Computed values

Within LDA, Cd<sub>Ag</sub> (10-fold site) in LaAg<sub>9</sub>Zn<sub>3</sub> [No. 2] (on 1 of 18 sublattice sites) (remark: doubtful: it includes the strain energy of another functional's geometry) is found to have a substitution energy E<sub>sub</sub> of 0.00 eV.
Cl substituting for Te in PdTe2 [P-3m1] (1 in 36) was studied in vdW-DF3-opt1 (remark: doubtful: it includes the strain energy of another functional's geometry), where its substitution energy E<sub>sub</sub> equals -0.30 eV.
Within SevenNet-0 (machine-learned potential), Sn substituting for Zn in wurtzite ZnSe [P63mc] (1 in 18) is found to have a substitution energy E<sub>sub</sub> of 1.22 eV.
Within GGA-PBEsol, Pd<sub>Pt</sub> (4-fold site) in Ca<sub>2</sub>Pt<sub>3</sub>AlSi<sub>4</sub> [No. 21] (on 1 of 9 sublattice sites) is found to have a substitution energy E<sub>sub</sub> of 0.34 eV.